Computed values

- K$_2$HfPoO$_6$ (Fm$\bar{3}$m): r2SCAN meta-GGA (remark: doubtful) harmonic mean of the directional hole effective masses 1.428 m₀
- AuKCl4 (P2_1/c), +1.6% uniaxial strain along [010]: r2SCAN meta-GGA (remark: doubtful) harmonic mean of the directional hole effective masses 3.047 m₀
- Y-Co-Zn compound YCoZn$_4$ (F$\bar{4}$3m), under 7.5 GPa pressure: optPBE-vdW (remark: doubtful: the gap is so narrow that the bands may be inverted) harmonic mean of the directional hole effective masses 0.172 m₀
- SnGeSTe (Pm), [010] axis strained by +3%, remaining dimensions unchanged: vdW-DF-C09 harmonic mean of the directional hole effective masses 0.264 m₀
- GeSSe (Ima2): MGGAC harmonic mean of the directional hole effective masses 1.903 m₀
- IrSF (P3m1): SCAN+rVV10 harmonic mean of the directional hole effective masses 0.987 m₀
- Cs2NaLaF6 (I4/m), on the lattice of Rb2NaLaF6: DFT (PBEsol) (remark: doubtful) harmonic mean of the directional hole effective masses 7.076 m₀
- Y$_4$N$_2$STe$_2$ (C2/m): r2SCAN meta-GGA harmonic mean of the directional hole effective masses 0.385 m₀
- In$_2$Al$_5$P$_3$As$_4$ (R3m), under 2 GPa pressure: r2SCAN meta-GGA harmonic mean of the directional hole effective masses 0.292 m₀
- layered perovskite strontium pyroniobate (Cmc2$_1$): r2SCAN meta-GGA (remark: doubtful) harmonic mean of the directional hole effective masses 1.984 m₀
- AuFeClBr$_3$ (P1): DFT (PBEsol) harmonic mean of the directional hole effective masses 1.060 m₀, maximum local spin moment 3.599 Bohr magnetons
- β-Li3TaO4 (C2/c), at 10 GPa: r2SCAN meta-GGA (remark: doubtful) harmonic mean of the directional hole effective masses 1.782 m₀
- AgCNS (C2/c), -1.5% biaxial strain in the (100) plane: r2SCAN meta-GGA harmonic mean of the directional hole effective masses 1.245 m₀, energy relative to the unstrained structure 0.523 meV per atom, mean in-plane stress σ$_∥$ (positive = tensile) -0.258 GPa
- Cs-K-In-Bi compound CsKInBi (R3m), under 2 GPa pressure: DFT (PBEsol) harmonic mean of the directional hole effective masses 0.632 m₀
- BaHfAs$_2$O$_8$ (C2/m): r2SCAN meta-GGA (remark: doubtful) harmonic mean of the directional hole effective masses 3.458 m₀
- NaIBr2 (R-3m): SCAN harmonic mean of the directional hole effective masses 1.510 m₀